crystal, symmetry, method, result
NpInTlCl6, P42nm, r2SCAN+U, Np–Cl nearest-neighbor distance 2.61 angstrom; In–Cl nearest-neighbor distance 3.11 angstrom; Tl–Cl nearest-neighbor distance 3.18 angstrom
LaCuGa5, P4/mmm, r2SCAN, Cu–Ga nearest-neighbor distance 2.57 angstrom; Ga–Ga nearest-neighbor distance 2.62 angstrom; La–Ga nearest-neighbor distance 3.10 angstrom
Mg2Pd8Ag, C2/m, r2SCAN, Mg–Pd nearest-neighbor distance 2.69 angstrom; Pd–Ag nearest-neighbor distance 2.76 angstrom
Al6Cu2NiCa3, R-3m, r2SCAN, Cu–Al nearest-neighbor distance 2.54 angstrom; Ni–Al nearest-neighbor distance 2.67 angstrom; Ca–Al nearest-neighbor distance 3.16 angstrom; Ca–Cu nearest-neighbor distance 3.16 angstrom
Bi4Au3MgBa2, P-4m2, r2SCAN+rVV10, Au–Bi nearest-neighbor distance 2.78 angstrom; Mg–Bi nearest-neighbor distance 2.94 angstrom; Ba–Au nearest-neighbor distance 3.72 angstrom
Sc4P3Se, Cmmm, r2SCAN, Sc–P nearest-neighbor distance 2.61 angstrom; Sc–Se nearest-neighbor distance 2.73 angstrom
Al6Ni6Hf, Immm, r2SCAN, Ni–Al nearest-neighbor distance 2.43 angstrom; Ni–Ni nearest-neighbor distance 2.43 angstrom; Hf–Al nearest-neighbor distance 2.76 angstrom
ZrCrCo, Amm2, r2SCAN, Co–Co nearest-neighbor distance 2.38 angstrom; Cr–Cr nearest-neighbor distance 2.41 angstrom; Cr–Co nearest-neighbor distance 2.47 angstrom; Zr–Co nearest-neighbor distance 2.88 angstrom
In3BrCl5, Cmmm, r2SCAN+rVV10, In–Cl nearest-neighbor distance 2.45 angstrom; In–Br nearest-neighbor distance 2.74 angstrom
HgGeS3, P-1, r2SCAN+rVV10, Ge–S nearest-neighbor distance 2.21 angstrom; Hg–S nearest-neighbor distance 2.36 angstrom
ThCe3Cs3Se8, R-3m, r2SCAN+rVV10, Th–Se nearest-neighbor distance 2.92 angstrom; Ce–Se nearest-neighbor distance 2.98 angstrom; Cs–Se nearest-neighbor distance 3.63 angstrom
TaCu2RbTe4, Ama2, r2SCAN+rVV10, Cu–Te nearest-neighbor distance 2.58 angstrom; Ta–Te nearest-neighbor distance 2.61 angstrom; Rb–Te nearest-neighbor distance 3.61 angstrom
HfUNa2N4, P2/m, r2SCAN, U–N nearest-neighbor distance 2.13 angstrom; Hf–N nearest-neighbor distance 2.19 angstrom; Na–N nearest-neighbor distance 2.55 angstrom
Zn2PtSc8, C2/m, r2SCAN, Sc–Zn nearest-neighbor distance 2.67 angstrom; Sc–Pt nearest-neighbor distance 2.72 angstrom
C13H17ClN2O3S, P-1, r2SCAN+rVV10, C–Cl nearest-neighbor distance 1.82 angstrom
Ca3Si5, P-62m, r2SCAN, Si–Si nearest-neighbor distance 2.35 angstrom; Ca–Si nearest-neighbor distance 3.13 angstrom